Within HSE06+D3(BJ), ordered Ta0.5Nb0.5S2 (space group P-3m1) (+2% biaxial strain parallel to (0001)) is found to have an average DOS within approximately ±0.4 eV of the Fermi level of 0.591 states/eV per atom, a strain-induced change in total energy of 12.10 meV per atom and an average in-plane normal stress (+ tensile, − compressive) of 5.389 GPa.